Computed values

## triclinic Cl10Gd6Ru (No. 2)
r2SCAN+rVV10 results
average net Bader charge per Gd atom: 1.70 e
average net Bader charge per Ru atom: -2.47 e
average net Bader charge per Cl atom: -0.78 e

## tetragonal AcC2N4Na (No. 97)
r2SCAN results
VB1–VB2 splitting: 0.27 eV

## monoclinic C16H16N2O4S (No. 4)
r2SCAN+rVV10 shifted to the HSE06 gap results
refractive index in the long-wavelength limit: 1.81
clamped-ion dielectric permittivity ε(∞): 3.29
refractive index at 589 nm: 1.89
long-wavelength birefringence: 0.204
birefringence Δn at 589 nm: 0.251
V_d: 9.9

## monoclinic Rb3PuO4(OH)2·H2O (No. 14)
r2SCAN+U results
net spin moment: 0.1 μB/atom

## Y2NiP (Amm2)
r2SCAN results
mean atomic volume: 20 Å³ per atom

## monoclinic Al7S12Tl3 (No. 4)
r2SCAN shifted to the HSE06 gap results
direct absorption edge (α = 1 μm⁻¹): 3.79 eV
calculated blueshift of the absorption onset from the bandgap: 0.28 eV
direct absorption edge (α = 10 μm⁻¹): 4.07 eV
direct absorption coefficient at 589 nm: 0.00 per μm
ideal PCE at 0.5 μm absorber thickness (direct transitions only): 0.3 %

## orthorhombic NiSn8Y4 (No. 25)
r2SCAN results
abs. cross section per particle volume (small sphere in water, 400–700 nm): 15 μm²/μm³
abs. cross section per particle volume (small sphere in water, 700–1350 nm): 5.6 μm²/μm³

## tetragonal LaMg2Sn (No. 123)
r2SCAN results
ε_2^inter(0.5 eV): 24
ε_2^inter(0.75 eV): 27
ε_2^inter(1 eV): 25
ε_2^inter(1.25 eV): 21
ε_2^inter(1.5 eV): 20
ε_2^inter(2 eV): 25

## tetragonal Br2Cl4HfRb2 (No. 139)
r2SCAN+rVV10 results
VBM-referenced center of mass of the occupied Cl 3p partial DOS: -1.76 eV

## tetragonal AgAsCl6Tl2 (No. 87)
r2SCAN+rVV10 results
VB1–VB2 splitting: 0.85 eV

## triclinic H2Mg3O12Si4 (No. 2)
r2SCAN+rVV10 results
average electron effective mass: 0.50 m_e

## SrGaN (P4/nmm)
r2SCAN results
reflectance (λ = 450 nm): 19 %
reflectance (λ = 550 nm): 25 %
reflectance (λ = 633 nm): 40 %
reflectance (λ = 650 nm): 43 %

## orthorhombic Au7Pt5Sr (No. 44)
r2SCAN results
DOS at E_F with SOC: 0.49 per eV per atom

## C4H12CoO9 (Cc)
r2SCAN+U+rVV10 results
11 component of the elastic stiffness tensor in Voigt notation: 51.3 GPa
12 component of the elastic stiffness tensor in Voigt notation: 18.0 GPa
13 component of the elastic stiffness tensor in Voigt notation: 17.5 GPa
22 component of the elastic stiffness tensor in Voigt notation: 38.3 GPa
23 component of the elastic stiffness tensor in Voigt notation: 16.9 GPa
33 component of the elastic stiffness tensor in Voigt notation: 36.2 GPa

## tetragonal La3Mg (No. 139)
r2SCAN results
average net Bader charge per La atom: 0.16 e
average net Bader charge per Mg atom: -0.49 e

## monoclinic AsBa2Pt6Sn (No. 12)
r2SCAN results
CIELAB lightness: 78
CIELAB red-green coordinate a*: -1
color parameter b*: 2
C*: 2